Calculated properties

| compound | space group | case | theory | remark | result |
|---|---|---|---|---|---|
| clean (111) facet of Cu | - | reaction [C4H10O3P]* + MoO2Cl2 → Cl* + [C4H10O3P]MoO2Cl* at a full inhibitor layer of butylphosphonic acid (bound by BuPO3H2 → PC4H10O3* + ½ H2; 5.4 per nm²), in-plane cell area 1.48 nm² | rev-vdW-DF2//r2SCAN+rVV10 | not checked against measurements; a chelated product may be lower | reaction energy (from the separated reactants to the adsorbed products) -0.15 eV |
| amorphous InGaZnO4 of low density (4.75 g/cm³) | - | O atom (of a hydroxyl; neighbours Ga at 2.04 Å (which has 5 O), In at 2.26 Å (5 O), In at 2.42 Å (6 O); H at 0.976 Å; 0.98 Å from the defect) at interstitial H (charge +1; as a hydroxyl; nearest metals Ga at 2.5 Å, In at 2.8 Å, In at 2.9 Å, In at 3.0 Å and In at 3.0 Å) | LAK ΔSCF on r2SCAN geometries | a learned potential made the glass; includes a lasting rearrangement of the glass; without the cell's charged background, about 0.2 eV higher per unit of positive charge | core-level O 1s binding-energy shift (relative to its element's mean in the defect-free film) 1.41 eV |
| SiH2OC(CH3)(CHC(CH3)(O))* → SiH2* + acac* on Ru(0001) | - | acac: acetylacetonate | optB88-vdW//rev-vdW-DF2 | the same calculation in rev-vdW-DF2 missed its lab check | activation barrier from the adsorbed reactant 0.59 eV |
| bare α-quartz SiO2(0001), closed by siloxane bridges | - | reaction HfCl4 → HfCl3* + Cl* (dissociative adsorption), in-plane supercell area 1.44 nm² | r2SCAN+rVV10 | the saddle may be that of another motion | zero-point correction to the activation barrier (from the adsorbed state) -0.02 eV; zero-point correction to the transition-state energy (relative to the separated reactants) -0.01 eV |
| (31-40) 180° domain wall in wurtzite AlN | - | kinked IDB*, kink spacing 3½ cells, migrating by kink motion, +4% biaxial strain perpendicular to the polar axis | r2SCAN+rVV10 | - | mean bond length of Al (inside a domain) 1.927 Å; mean bond length of Al (at the wall) 1.925 Å; mean bond length of Al (at the moving wall's transition state) 1.930 Å |
| adatom-reconstructed clean Ge(111)-2×2 | - | reaction SiH2Cl2(g) → SiH2Cl* + Cl* (dissociative adsorption; SiH2Cl goes to the Ge rest atom and Cl to the Ge adatom) at an adatom and the nearest rest atom (bare Ge and bare Ge), in-plane supercell area 1.66 nm² | RPBE//r2SCAN+rVV10 | r2SCAN+rVV10 missed its lab check on barriers | activation barrier (from the adsorbed state) 0.64 eV; transition-state energy (relative to the separated reactants) 0.83 eV; reverse barrier 1.12 eV; overall barrier (largest rise from any state to a later one) 0.83 eV |
| Cu2Si2Sr | I4/mmm | r²SCAN geometry | r2SCAN + Boltzmann transport with a constant mean free path | this method missed its lab check; the bands' parts of the mean Hall coefficient nearly cancel, so unequal scattering could change even its sign | ordinary weak-field Hall coefficient at 295 K (negative if electron-like) (field along a) 0.586 ×10⁻¹⁰ m³/C; ordinary weak-field Hall coefficient at 295 K (negative if electron-like) (field along c) -0.163 ×10⁻¹⁰ m³/C; ordinary weak-field Hall coefficient at 295 K (negative if electron-like) (averaged over directions) 0.336 ×10⁻¹⁰ m³/C |
| dimolybdenum nitride | I41/amd | migration of the Mo vacancy, matrix self-diffusion | optB86b-vdW on r2SCAN geometries | not checked against measurements; the host's order may not be its lowest; the perfect host can distort, which makes this less sure; a lower path may be missing; activation energies built on it missed their lab check | migration barrier (along [100]) 2.44 eV; upper bound on the migration barrier (in all three dimensions) 2.46 eV |
| one Ru atom on free-standing monolayer h-BN with a single B vacancy | - | - | r2SCAN+rVV10 | this method missed its lab check | binding energy (at its deepest site, against the free atom, positive if bound) 8.83 eV; energy relative to the free atom (at the transition state for passing through) -6.80 eV; energy relative to bulk Ru (at its deepest site) -2.16 eV; energy relative to bulk Ru (at the transition state for passing through) -0.13 eV; energy relative to an adatom on the pristine sheet (at its deepest site) -7.94 eV; energy relative to an adatom on the pristine sheet (at the transition state for passing through) -5.91 eV |
| silicon | Fd-3m | ordered alloy formed by replacing 1 out of every 16 Si atoms with Pb, cell formula Si15Pb, SG F-43m, charge 0, shear plane (111), shear direction [11-2], other σ_ij = 0 | HSE06 on r2SCAN geometries | not checked against measurements; a rough estimate, from a coarse k-mesh; earlier instabilities weren't tested | ideal shear strength (estimated at r2SCAN's peak strain) 7.74 GPa |
| F-for-O substitution in the amorphous SiO2 layer of an Pt(111)-electrode stack | - | 2.2 Å from the outermost atomic plane of the electrode at interface 1, coordinated by 2 Pt and 1 Si, 9.9×10¹³ cm⁻² | LAK | one site in one model; run without spin | number of Bader electrons that the electrode gains from the defect 0.45; Bader charge of the F atom -0.90 e |
| reaction AlH(dmap)* → Al(dmap)* + H* on Al-terminated θ-CuAl2(001) | - | dmap: 1-dimethylamino-2-propoxide | harmonic transition-state theory on rev-vdW-DF2 | this method missed its lab check on barriers; the saddle has no imaginary mode on a rigid slab; the surface itself rearranges | log10 of the forward rate constant in s⁻¹ (200 °C) 6.4; log10 of the forward rate constant in s⁻¹ (300 °C) 7.5; log10 of the forward rate constant in s⁻¹ (400 °C) 8.2; log10 of the backward rate constant in s⁻¹ (300 °C, per site at unit coverages) 10.1 |
| rearranged form of bare β-Si3N4(0001), after replacing 5.3 N per nm² by 3 F each | - | reaction N(surface) + 3 HF(g) → 3 F(surface) + NH3(g), 1.50 nm² cell | rev-vdW-DF2//r2SCAN+rVV10 | not checked against measurements; a rebuilt layer, which a real surface needn't reach; its edge-sharing tetrahedra may be unusually reactive | mean reaction energy (from zero up to this coverage) -5.23 eV; mean reaction energy (from 4.0 per nm² up to this coverage) -2.74 eV |
| amorphous In-Ga-Zn oxide (In:Ga:Zn = 1:3:2) | - | O atom (bonded to 1 In and 2 Ga; 2.25 Å from the defect) at an O vacancy (charge +2; the missing O was bonded to 1 In and 2 Ga; nearest metals Ga at 2.2 Å, In at 2.6 Å, Ga at 3.0 Å, Zn at 3.4 Å and In at 3.5 Å) | LAK on r2SCAN geometries | such values missed their lab check; a learned potential made the glass; includes a lasting rearrangement of the glass; the sign means little, as η is near 1 | quadrupole coupling C_Q of ¹⁷O 4.28 MHz |
| baddeleyite-type hafnia | - | vacancy–Sn complex (V_O–Sn_Hf), charge -1, spin 1/2, on the O site with 3 Hf at a mean 2.08 Å, about C1 symmetry, nucleus: O with 3 Hf at 2.09 to 2.14 Å and 1 Sn at 2.44 Å, 2.44 Å from the atom with the most spin | r2SCAN on HSE06 geometries | - | quadrupole coupling eQVzz/h of ¹⁷O 0.41 MHz; net spin on the atom (in its Voronoi cell) 0.056 electrons |
| gas-phase reaction AlMe(OMe)2 → AlMe(OMe) + OMe | - | - | a collision-limit estimate on ωB97M-V//PBE0-D3(BJ) | not checked against measurements | log10 of an upper bound on the high-pressure rate constant in s⁻¹ (200 °C) -34.5; log10 of an upper bound on the high-pressure rate constant in s⁻¹ (300 °C) -25.2; log10 of an upper bound on the high-pressure rate constant in s⁻¹ (400 °C) -18.7 |
| uncovered (110) face of molybdenum | - | N atom (in C8H24N4Ta; bonded to 2 C and Ta, and to Mo of the surface; N-C 1.45 to 1.47 Å, N-Ta 2.35 Å, N-surface Mo 2.19 Å) of reacted Ta(NMe2)5 (split into C8H24N4Ta (on Mo) and C2H6N (on Mo)), surface concentration Γ = 0.89 nm⁻² | PBEsol ΔSCF on r2SCAN+rVV10 geometries | not checked against measurements; other products may be lower | core-level N 1s binding-energy shift (relative to N bonded to 2 C and Ta in gaseous Ta(NMe2)5, the mean over its unlike such atoms, after adding the adsorbate-free surface's work function) 0.50 eV |
| Cu2O(100) surface bearing 5.6 bridging OH groups per nm², representing the native oxide of copper | - | reaction Hf(MeCp)2Me(OMe) → Hf(MeCp)2(OMe)* + Me* (Hf(MeCp)2Me(OMe) = methoxo(methyl)bis(methylcyclopentadienyl)hafnium), in-plane cell area 1.43 nm² | r2SCAN+rVV10 | this method missed its lab check on barriers | activation barrier (from the adsorbed state) 1.08 eV; transition-state energy (relative to the separated reactants) -0.14 eV |
| gas-phase reaction Ir(MeCp)(C4H6) → Ir(C4H6) + MeCp | - | C4H6: butadiene | ωB97M-V//PBE0-D3(BJ) | not checked against measurements | bond dissociation enthalpy at 298 K 527.3 kJ/mol; Gibbs energy of reaction at 298 K and 1 bar 461 kJ/mol; Gibbs energy of reaction at 500 K and 1 bar 416 kJ/mol; Gibbs energy of reaction at 700 K and 1 bar 372 kJ/mol |
| aqueous cleavage of the Hf-O bond of Hf(OH)3-OAl(OH)2(H2O) (a cluster model of doped or mixed HfO2) by HF2⁻ | - | explicit solvation by 3 extra H2O, etchant conc. 1 M, alternate mechanism to the lowest found, via initial addition of the new ligand to the metal | PBE0-D3(BJ)/SMD//B3LYP-D4 | this method missed its lab check; the metal has fewer neighbors than in many solids, so may react far more easily than its film; the metal may hold too few waters; ωB97M-V's barriers on metals are below measured ones; forms with a further bridge, which can be much lower, were left out | Gibbs energy barrier at 25 °C (largest rise from the reactants or any minimum reached first) 57.5 kJ/mol |
| gas-phase ion-pair formation e⁻ + BCl3(NCMe) → BCl3⁻ + MeCN⁺ + e⁻ | - | NCMe: acetonitrile | ωB97M-V//ωB97X-D3(BJ) | not checked against measurements | thermochemical threshold energy at 0 K 11.77 eV |
| Chevrel LiMo6S8 | - | r²SCAN geometry | r2SCAN + spin-orbit coupling | - | ballistic conductance per area (across the (0001) plane) 0.240 ×10¹⁵ S/m²; ballistic conductance per area (across the (10-10) plane) 0.200 ×10¹⁵ S/m²; ballistic conductance per area (across the (11-20) plane) 0.199 ×10¹⁵ S/m²; ballistic conductance per area (across the (10-11) plane) 0.210 ×10¹⁵ S/m² |
| Si3N4 with an overlayer of SiO2 | - | N atom (bonded to 1 H at 1.01 Å and 2 Si at 1.70 to 1.74 Å; 5.1 Å from the defect's centre; 2.9 Å into the amorphous Si3N4 from the interface) at an N vacancy (charge -3; 5.8 Å into the amorphous Si3N4 from the interface) in a stack | r2SCAN ΔSCF on HSE06 geometries | atoms' shifts narrowly missed their lab check; one small model of the interface; atoms move off their sites | core-level N 1s binding-energy shift (relative to the same atom without the defect) -0.67 eV |
| α-aluminum oxide | R-3c | H–Mg complex (H_i–Mg_Al), charge -1, spin 1/2, about C3 symmetry, nucleus: Al with 6 O at 1.86 to 1.98 Å, 3.66 Å from the atom with the most spin, mean of 3 alike | r2SCAN on HSE06 geometries | this charge is never the stable one; the isotropic part lacks core polarization | isotropic ²⁷Al hyperfine coupling a 5.75 MHz; axial ²⁷Al hyperfine coupling b (A∥ = a + 2b) 0.70 MHz |
| H2 adsorbate on the Rh(111) slab with a pre-existing adlayer of 1.3 Cp rings/nm² | - | slab cell with a surface area of 1.57 nm² | rev-vdW-DF2 | this method missed its lab check on clean surfaces; it may split as it lands; the clean surface's cell may differ in width | change in adsorption energy from the clean surface (positive if weaker) 0.06 eV |
| PdTa | P4/nmm | r²SCAN geometry | r2SCAN + spin-orbit coupling + Boltzmann transport with a constant mean free path | not checked against measurements | transverse orbital magnetoresistance Δρ/ρ (averaged over three axes, with field times mean free path at 100 T nm) 0.90 %; transverse orbital magnetoresistance Δρ/ρ (averaged over three axes, with field times mean free path at 1000 T nm) 28 %; longitudinal orbital magnetoresistance Δρ/ρ (averaged over three axes, with field times mean free path at 100 T nm) 0.21 %; longitudinal orbital magnetoresistance Δρ/ρ (averaged over three axes, with field times mean free path at 1000 T nm) 7.6 % |
| ditantalum nitride | P-31m | F hopping between interstitial positions, transport along [001], the axis of lowest mobility | RPBE + harmonic transition-state theory on rescaled r2SCAN geometries and vibrations | not checked against measurements; most of the impurity would be trapped at vacancies, so a measured diffusivity would be lower; reaching this path from the most stable site may cost more | log10 of the diffusivity in m²/s (100 °C) -21.2; log10 of the diffusivity in m²/s (400 °C) -14.5; log10 of the diffusivity in m²/s (800 °C) -11.4; activation energy of diffusion (Arrhenius slope at 400 °C) 1.11 eV; log10 of the diffusion prefactor D0 in m²/s (400 °C) -6.2 |
| the gas-phase dissociation Hf(NEt2)4 → Hf(NEt2)3 + NEt2 | - | - | B2GP-PLYP-D3(BJ)//ωB97X-D3(BJ) | not checked against measurements | bond dissociation energy at 0 K 4.20 eV |
| single H2O inserted into amorphous In-Ga-Zn oxide (3:2:1 cation ratio) as an intact molecule or an OH pair | - | averaged over sites neighbouring voids | DD-PBE0 | a learned potential made the glass; not checked against measurements, and a related check on crystals missed | energy as two hydroxyls less that as the whole molecule -0.52 eV |
| reaction 1/3 Rh(s) + CH3CH2I(g) → 1/3 RhI3(s) + 3/4 C(s) + 5/4 CH4(g) | - | - | rev-vdW-DF2 | not checked against measurements | electronic reaction energy -1.23 eV; reaction free energy with each gas at 1 bar (200 °C) -1.23 eV; reaction free energy with each gas at 1 bar (300 °C) -1.22 eV; reaction free energy with each gas at 1 bar (400 °C) -1.21 eV |
| trimolybdenum silicide | Pm-3n | substitutional Si on the Mo sublattice paired with a single Mo vacancy | r2SCAN | this method missed its lab check on diffusion in compounds | migration barrier 1.66 eV; activation energy of diffusion, formation plus migration (stoichiometric crystal at 300 °C) 5.44 eV |
| atomic S adsorbed on bare Ir(111) | - | coverage 0.98 per nm² | vdW-DF2 | the same calculation in r2SCAN+rVV10 missed its lab check | adsorption energy (negative if bound) -4.51 eV |